Simulation summary

Al₃Ga₄ScN₈ (space group Cm, no. 8), neutral V_{Al} center (site 1 of 3), 32-site supercell
functional: LDA
remark: doubtful: the cell, or its vacuum, may be too small for this result
computed widest band gap in the vicinity of the Fermi level: 1.197 eV
computed ε(lowest unoccupied) − ε(highest occupied): 0.539 eV

La2Cu2Ga (space group Immm), (100) surface, 8.6 Å film
functional: r2SCAN
E_vac − E_F: 3.08 eV

Ge₃Si₇C₂ (space group P3m1, no. 156)
functional: LDA
average DOS within approximately ±0.4 eV of the Fermi level: 0.103 states/eV per atom

PtS₂Cl₂ (space group C2/m, no. 12)
functional: rVV10
electron effective mass: 1.05 m₀

Au₂TlRbI₄ (space group I222, no. 23)
functional: SCAN+rVV10
remark: doubtful: it includes the strain energy of another functional's geometry
heat of formation: -0.77 eV/atom

potassium monophosphide (space group P2₁2₁2₁, no. 19), (100) face, d_slab = 15.0 Å
functional: HISS
remark: doubtful: the gap is so narrow that the bands may be crossed or inverted
computed bandgap energy: 0.03 eV

Al₂GaCa, slab model of the (001) surface, thickness t ≈ 11 Å (ordered-cell indices), Mg substitution at the outermost Al sites
functional: r2SCAN
E_vac − E_F: 3.21 eV

AlCuCo (space group P2₁/m, no. 11), (100) face, d_slab = 7.7 Å
functional: HSE03
magnetization M: 0.60 μB per atom

Ga₂PdRhLa (space group I-4m2, no. 119), Li_{Pd} center, sublattice concentration 1/5
functional: HSEsol
average DOS within approximately ±0.4 eV of the Fermi level: 0.486 states/eV per atom

GaTaO4 (space group Pna21), (100) surface, 8.4 Å film
functional: HSE06
ionization potential (IP): 8.24 eV

ZnMgSe₂ (space group Pna2₁, no. 33)
functional: PET-OMat-S (machine-learned potential)
polycrystalline shear modulus in the Voigt-Reuss-Hill approximation: 20.43 GPa
VRH Young's modulus: 53.88 GPa
Hill-averaged Poisson ratio: 0.319
polycrystalline longitudinal sound velocity: 4.347 km/s
v_t (polycrystal): 2.242 km/s
Debye temperature Θ_D from the average sound velocity: 254.6 K

NiYGe₃ (space group Cmmm, no. 65), (100) face, d_slab = 8.1 Å
functional: r2SCAN
surface energy γ: 1.18 J/m²

In₃RhMg₂ (space group Pmma, no. 51), neutral Mg_{Rh} center, relative to the pure elements, supercell of 24 atoms
functional: r2SCAN
remark: doubtful
E_f: 2.23 eV

Cd₄GeSe₆ (space group Cc, no. 9), P_{Se} center (site 1 of 6), sublattice concentration 1/24
functional: HSE06
computed widest band gap in the vicinity of the Fermi level: 1.426 eV
computed ε(lowest unoccupied) − ε(highest occupied): 1.426 eV
net magnetic moment of the simulation cell (spin only): 1 Bohr magnetons
maximum local spin moment: 0.424 Bohr magnetons
measured: undoped Cd4GeSe6 (Cc): band gap 1.77 eV (single crystal, direct, photocurrent quantum yield spectra)

InAlGa₆Se₄S₄ (space group Cm, no. 8)
functional: r2SCAN+D3(BJ)
remark: doubtful
electron effective mass: 0.53 m₀

Ta5Nb6Pd (space group Immm), (001) surface, 13.7 Å film
functional: HSE06
average DOS within approximately ±0.2 eV of the Fermi level: 0.816 states/eV per atom